Within PET-OMat-S (machine-learned potential), Ge₇C [Pmm2] (under biaxial strain of +1% in the (010) plane) is found to have an energy relative to the unstrained cell of 2.028 meV/atom and a mean in-plane stress, positive in tension of 1.560 GPa.
Within r²SCAN, In₂Sc₂P₃F₃ [C2] is found to have a volume of 20.4 Å³ per atom.
Within vdW-DF2, VZr₂S₂Se₄ [P3m1] is found to have a density of states within about 0.2 eV of the Fermi level of 0.315 states/eV per atom, a spin polarisation near the Fermi level of 71.79 % and a largest spin moment on one atom of 1.467 μB.
Hf5TaGeC3 [P3m1] was studied in r²SCAN+rVV10, where its density of states within about 0.2 eV of the Fermi level equals 0.441 states/eV per atom.